Compound  Space group  System  Theory  Remark  Result
gas-phase dissociative ionization e⁻ + MoCl4(OtBu) → MoCl4⁺ + OtBu + 2 e⁻  -  -  B2GP-PLYP-D3(BJ)//ωB97X-D3(BJ)  not checked against measurements  thermochemical threshold at 0 K 11.43 eV
methylated amorphous SiO$_2$ as a model for SiOCH, with 2.8 Si–CH$_3$ nm⁻² and 1.4 OH nm⁻²  -  reaction O-H* + MoF6 → O-MoF5* + HF, supercell area of 1.45 nm²  r2SCAN+rVV10  not checked against measurements; one patch of a glass that a learned potential made; the slab may have a lower form  reaction energy from the separated reactants to the adsorbed products -0.57 eV; reaction energy between isolated reactants and isolated products -0.21 eV; gaseous product desorption energy 0.36 eV
MoO$_2$Cl$_2$ adsorbed on the hydroxylated bixbyite In$_2$O$_3$ (111) surface (3.4 bridging OH nm⁻²)  -  intact molecule, surface coverage 0.56 nm^-2  ωB97M-V//r2SCAN+rVV10  not checked against measurements; a bond of the surface opens  adsorption energy E$_{ads}$ (negative = exothermic) -2.88 eV
amorphous In-Ga-Zn oxide (In:Ga:Zn = 5:1:6)  -  O atom (bonded to 2 In and 1 Zn at 1.93 to 2.19 Å), defect-free, quenched sample 3  HSE06 on r2SCAN geometries  such values missed their lab check; a learned potential made the glass  ¹⁷O quadrupolar coupling constant C_Q 4.48 MHz
gas-phase reaction Fe(acac)3 → Fe(acac)2 + acac  -  acac: acetylacetonato  ωB97M-V//PBE0-D3(BJ)  not checked against measurements; a ground state's spin is unsure  reaction enthalpy for bond cleavage at 298 K 201.7 kJ mol⁻¹; reaction Gibbs energy, Δ$_r$G, at T = 298 K and p = 1 bar 143 kJ mol⁻¹; reaction Gibbs energy, Δ$_r$G, at T = 500 K and p = 1 bar 101 kJ mol⁻¹; reaction Gibbs energy, Δ$_r$G, at T = 700 K and p = 1 bar 59 kJ mol⁻¹
gadolinium- and cerium-doped Pca2_1 HfO$_2$ with the two dopants on 6.25% and 3.12% of the cation sites respectively and 1.56% of the O sites vacant for charge compensation  -  no applied stress, random alloy modelled by one Hf$_{29}$Gd$_2$CeO$_{63}$ SQS, single-domain, axis convention: 1 the longest axis, 3 parallel to P on the fluorite-referenced branch  r2SCAN  not checked against measurements  elastic stiffness coefficient c44 (Voigt notation) 87 GPa; elastic stiffness coefficient c55 (Voigt notation) 79 GPa; elastic stiffness coefficient c66 (Voigt notation) 114 GPa
(110)-oriented ZnF$_2$ surface  -  reaction Zn(CO)* + CO(g) → Zn(CO)2* at a top Zn atom (originally bonded to 5 F), cell area 1.65 nm²  RPBE//r2SCAN+rVV10  not checked against measurements; a state may be metastable  ligand uptake energy (negative = exothermic) 0.84 eV
intermetallic RhAl  Pm$\bar{3}$m  freestanding [110]-oriented nanowire, 0.8 nm in diameter,, 16 atoms per unit cell, composition Al$_8$Rh$_8$, T = 300 K, transport along the wire axis  RPBE on rescaled r2SCAN geometries  not checked against measurements  conductance in the ballistic limit 3.50 G₀; ballistic conductance per unit cross-sectional area 0.526 ×10¹⁵ S/m²; specific ballistic conductance (G/A) divided by its bulk value 1.25; conductivity relative to bulk at the same constant relaxation time 0.904
Ir(CH$_2$CHCH$_2$) adsorbate on IrSi(011) with Si termination, indexed with axes b < a < c  -  -  RPBE//rev-vdW-DF2  the same calculation in rev-vdW-DF2 missed its lab check  formation energy relative to Ir(s), CH$_4$(g) and H$_2$(g) 3.10 eV
zincblende ZnSe  -  P$_\text{i}$  DD-RSH-CAM  a lower state may be missing; this method missed its lab check  trap level E$_t$ − E$_v$ (3+/1+) 0.55 eV; trap depth E$_c$ − E$_t$ (3+/1+) 2.53 eV
Cl on O's site in a stack of monoclinic HfO2(010) between W(110) electrodes  -  1.9 Å from the electrode's outer plane at interface 1, at a site bonded to 1 Hf + 2 W, 9.4×10¹³ per cm²  LAK  one site in one model; includes another atom's leaving its site; only its sign was checked against measurements  ΔΦ$_e$, positive for increasing effective work function 0.05 eV
neutral Sc atom interacting with a neutral Tc atom in vacuum  -  lowest unrestricted SCF solution located  scalar-relativistic r2SCAN  -  N$_α$ − N$_β$ at R = 0.6 Å 0.00; N$_α$ − N$_β$ at R = 0.7 Å 0.00; N$_α$ − N$_β$ at R = 0.8 Å 0.00; N$_α$ − N$_β$ at R = 0.9 Å 0.00; N$_α$ − N$_β$ at R = 1 Å 0.00; N$_α$ − N$_β$ at R = 1.1 Å 0.00
Ca4Ti3O10  P21/c  -  DD-PBE0 on r2SCAN+rVV10 geometries  the Ruddlesden-Popper cell can't hold tilts that may lower it  calculated bandgap energy 4.08 eV
OH-terminated α-Al$_2$O$_3$(0001) with 15.3 bridging OH nm⁻²  -  band of the Al-O stretch of OH bonded to two Al and Hf (mixed with the skeletal bend at Al bonded to six O; the higher in wavenumber of 2 such; one mode per cell) at the reacting site after the step O-H* + O-HfCl3* → (O)2HfCl2* + HCl (earlier: HfCl4 binds at O-H and loses Cl as HCl), simulation cell of 1.4 nm²  r2SCAN+rVV10  the product may have lower forms  mean internuclear distance r of the bonds taking part in the stretch 1.818 angstrom; Cartesian IFC between the bonded atoms in the bond direction 10.8 eV/Å²
polar orthorhombic HfO$_2$  Pca2$_1$  Si$_\text{Hf}$-H$_\text{i}$, charge -1, C1 symmetry, local vibrational mode: the 5th highest of 6, mainly a stretch of O-Si  r2SCAN  its lab check passed, but had no case like this  isotopic shift Δν in the harmonic approximation (³⁰Si relative to ²⁸Si at the Si atom of the defect) -7.1 1/cm; ¹⁶O → ¹⁸O isotope shift of the harmonic frequency for an O atom 1.66 Å from the defect Si atom -29.5 1/cm
low-density a-InGaZnO$_4$ (ρ = 5.53 g/cm³)  -  O atom (bonded to 5 Zn; 3.41 Å from the defect) at interstitial H (charge +1; as a hydroxyl; nearest metals Zn at 2.5 Å, In at 2.6 Å, Zn at 2.6 Å, Ga at 2.7 Å and Zn at 2.9 Å)  HSE06 on r2SCAN geometries  such values missed their lab check; a learned potential made the glass; the structure isn't a minimum in HSE06; includes a lasting rearrangement of the glass  ¹⁷O quadrupolar coupling constant C_Q 2.40 MHz